Simulation summary

crystal	space group	system	method	remark	result
CdAu2O4	I41/amd	-	HSE	-	highest principal lattice thermal conductivity at 300 K from the Peierls–Boltzmann equation with the HSE06 hybrid functional 19.54 W/(m·K)
Be2Ge2AsP3	C2, monoclinic	-	r²SCANh	-	theoretical min. direct gap 1.90 eV; theoretical SOC-corrected band gap 1.48 eV; mass per unit volume 3.83 g/cc; decomposition energy ΔEd (compound minus competing phases) 4 meV per atom
RhCu8	I4/mmm	-	r²SCAN	-	mass per unit volume 9.60 g/cc; decomposition energy ΔEd (compound minus competing phases) 7 meV per atom; energy of cohesion 4.06 eV/atom; density of states at the Fermi energy 0.39 per eV per atom
VCrMgO4	Imma, orthorhombic	-	Boltzmann equation in the hybrid HSE06	-	wave-like tunneling fraction of κL at 300 K from the Boltzmann transport equation with HSE06 1.65 %; mean relative phonon linewidth at 300 K (BTE, HSE06) 0.84 %
ZnNbTi2	I4/mmm, tetragonal	(100) facet	r²SCAN+rVV10	-	E_surf 2.23 J/m^2
Al5AgTe8	P-42m, tetragonal	-	phonons at Γ and the response to a field (r²SCAN+rVV10)	-	AMSET input static dielectric constant ε0 9.5; effective polar phonon energy 29 meV
CeSiO4 (cerium(IV) silicate)	I41/amd, tetragonal	-	r²SCAN+rVV10	-	mass per unit volume 5.10 g/cc; decomposition energy ΔEd (compound minus competing phases) 22 meV per atom; energy of cohesion 6.82 eV/atom
RuMoNb6	R-3m, rhombohedral	(11-23) facet	r²SCAN+rVV10	-	workfunction 4.09 eV
Zr3SnO8	P1	-	r²SCAN	-	mass per unit volume 6.07 g/cc; decomposition energy ΔEd (compound minus competing phases) 33 meV per atom; energy of cohesion 6.83 eV/atom
CaLu2O4	Pnma	temperature: 300, mass of: Ca, mass: 137.3	Boltzmann equation in r²SCAN, with Ca's mass set to 137.3	-	share of κ_lat due to interband phonon tunnelling at 300 K (r2SCAN, Boltzmann equation, mass substitution on one element) 16.69 %; four-phonon contribution to the total scattering rate of heat-carrying phonons at 300 K with one element's mass modified (BTE, r2SCAN) 15.4 %; phonon mean free path at 50% cumulative lattice thermal conductivity at 300 K (BTE, r2SCAN, one element's mass changed) 7.8 nm; a-axis lattice thermal conductivity κ_lat at 300 K with mass substitution on one element (r2SCAN, phonon BTE) 1.91 W/(m·K); κL along b at 300 K (r2SCAN, phonon BTE, modified mass for one element) 4.37 W/(m·K); c-axis lattice thermal conductivity at 300 K from the Boltzmann transport equation in r2SCAN with the atomic mass of one element altered 1.91 W/(m·K)
SnPbCa2Te4	R-3m, rhombohedral	temperature: 900, bands: hse06, carriers: holes, doping: 19	perturbation theory (r²SCAN)	-	ion-clamped dielectric constant passed to AMSET 10.1
Zn2NiTa2O8	C2/c	temperature: 300, mass of: Zn, mass: 24.3	Boltzmann equation in r²SCAN+U, with Zn's mass set to 24.3	without scattering by spins	lattice thermal conductivity along the b axis at 300 K (BTE, r2SCAN+U) with the atomic mass of one element modified 4.58 W/(m·K); c-axis lattice thermal conductivity at 300 K from the Boltzmann transport equation in r2SCAN+U with the atomic mass of one element modified 6.55 W/(m·K)